Simulation summary

| formula | space group | method | remark | result |
|---|---|---|---|---|
| orthorhombic PrFeO₃ | Pnma | r2SCAN+U | - | C44 95.7 GPa; C55 80.2 GPa; C66 106 GPa |
| orthorhombic Sr₄CoSbO₈ | Cmmm | r2SCAN+U | - | C44 56.3 GPa; C55 78.8 GPa; C66 61.0 GPa |
| Y4P2SeS | P2/m | r2SCAN meta-GGA | - | C11 166 GPa; C12 44.4 GPa; C13 58.6 GPa; C22 167 GPa; C23 59.1 GPa; C33 142 GPa |
| Ti3Ir3Ge2Si | P-62m | r2SCAN meta-GGA | - | C11 387 GPa; C12 168 GPa; C13 140 GPa; C33 323 GPa; C44 96.3 GPa |
| orthorhombic V₃O₅F | Pmn2₁ | r2SCAN+U | - | C44 135 GPa; C55 109 GPa; C66 108 GPa |
| tetragonal Mg₂Rh₃In | P4/mmm | r2SCAN meta-GGA | - | C11 217 GPa; C12 104 GPa; C13 102 GPa; C33 222 GPa; C44 84.8 GPa; C66 90.8 GPa |
| Sc2ZnS | Cmcm | r2SCAN meta-GGA | - | C11 127 GPa; C12 42.7 GPa; C13 90.6 GPa; C22 193 GPa; C23 53.7 GPa; C33 134 GPa |
| orthorhombic SrLa₂TiN₄ | Cmcm | r2SCAN meta-GGA | - | C44 22.5 GPa; C55 61.1 GPa; C66 24.5 GPa |
| monoclinic MgVP₂O₇ | C2 | r2SCAN+U | - | C46 13.3 GPa |
| orthorhombic LuPdGa | Pnma | r2SCAN meta-GGA | - | C44 51.3 GPa; C55 16.8 GPa; C66 26.9 GPa |
| orthorhombic YMgCo | Cmcm | r2SCAN meta-GGA | - | C44 30.7 GPa; C55 46.1 GPa; C66 35.6 GPa |
| cuspidine-type Gd₄Ga₂O₉ | - | r2SCAN meta-GGA | - | C44 60.5 GPa; C55 59.0 GPa; C66 65.0 GPa; C15 9.3 GPa; C25 -0.2 GPa; C35 6.2 GPa |
| YBiO4 | I41/a | r2SCAN meta-GGA | elastically unstable | C16 42.4 GPa |
| hexagonal LaAg₃Al₂ | P6/mmm | r2SCAN meta-GGA | - | C11 108 GPa; C12 77.8 GPa; C13 68.9 GPa; C33 150 GPa; C44 45.5 GPa |
| tetragonal Sr₅BiAs₂ | I4/mcm | r2SCAN+rVV10 | - | C11 72.0 GPa; C12 20.0 GPa; C13 17.7 GPa; C33 57.6 GPa; C44 24.7 GPa; C66 32.7 GPa |
| tetragonal Ca₂Ru₂GeSi | P4mm | r2SCAN meta-GGA | - | C11 172 GPa; C12 54.6 GPa; C13 43.0 GPa; C33 76.8 GPa; C44 34.3 GPa; C66 83.3 GPa |
| monoclinic Ba₂RuF₈ | C2/m | r2SCAN meta-GGA | elastically unstable | C11 90.6 GPa; C12 18.7 GPa; C13 48.6 GPa; C22 87.9 GPa; C23 27.7 GPa; C33 91.1 GPa |
| tetragonal Ca₆As₂ON | P4/mmm | r2SCAN meta-GGA | - | C11 126 GPa; C12 32.6 GPa; C13 32.1 GPa; C33 119 GPa; C44 45.3 GPa; C66 44.2 GPa |
| orthorhombic Ti₃Ir₂CuGa₂Al | Amm2 | r2SCAN meta-GGA | - | C44 88.2 GPa; C55 102 GPa; C66 100 GPa |
| orthorhombic Sr₂HfO₄ | Pbam | r2SCAN meta-GGA | - | C44 75.9 GPa; C55 44.9 GPa; C66 70.2 GPa |
| triclinic C₆H₁₁O₅N | P1 | r2SCAN+rVV10 | - | C44 9.6 GPa; C55 7.7 GPa; C66 11.2 GPa; C14 -3.5 GPa; C15 -2.4 GPa; C16 0.2 GPa |
| Sm2Tl | Pmmn | r2SCAN meta-GGA | - | C11 88.8 GPa; C12 23.8 GPa; C13 54.6 GPa; C22 93.7 GPa; C23 26.1 GPa; C33 95.0 GPa |
| Ba2Cu2In | Cmmm | r2SCAN meta-GGA | - | C11 52.4 GPa; C12 17.8 GPa; C13 25.4 GPa; C22 30.9 GPa; C23 25.0 GPa; C33 48.1 GPa |
| NiIr2Sn4 | R-3m | r2SCAN meta-GGA | - | C11 185 GPa; C12 116 GPa; C13 98.2 GPa; C33 215 GPa; C44 73.5 GPa; C14 8.1 GPa |